[HSE06] MgZn5Se6 in P3m1, #156: theoretical smallest direct gap = 2.515 eV